First-principles data

[r²SCAN ΔSCF on r²SCAN+rVV10 geometries] OH-terminated amorphous SiO2 (4.1 OH nm⁻²), C atom (in a molecule with no bond to the surface; bonded to 2 H, N and C; one of 2 alike) of intact adsorbed SiMe3(NEt2), adsorbed at a surface density of 0.69 × 10¹⁴ per cm² (remark: not checked against measurements; one small patch, and a learned potential made the glass; the surface is metastable, as it has a lower form; at best metastable, as a reacted form is lower): core-level C 1s binding-energy shift (relative to C bonded to 2 H, N and C in gaseous SiMe3(NEt2)) = 0.40 eV, initial-state part of the C 1s shift (relative to C bonded to 2 H, N and C in gaseous SiMe3(NEt2)) = 1.01 eV, final-state (screening) part of the C 1s shift (relative to C bonded to 2 H, N and C in gaseous SiMe3(NEt2)) = -0.61 eV